{"formula": "RhAu2Bi4", "sg": "C2/m", "case": "neutral Rh vacancy, 28-atom host supercell", "xc": "r2SCAN", "density of states within about 0.4 eV of the Fermi energy [states/eV per atom]": 0.448}
{"formula": "TaGe2", "sg": "P6222", "case": "Ni substituting for Ge (site 2 of 2), 16.7% Ni", "xc": "r2SCAN", "density of states within about 0.4 eV of the Fermi energy [states/eV per atom]": 0.554}